MACE-MPA-0 (machine-learned potential) gives NiPt₂CoSi₄ (Pm, no. 6) a volume of 14 Å³/atom. DFT-r2SCAN predicts that CoCdLiF₆ (C2/c, no. 15) has a largest spin moment on one atom of 3.240 μB.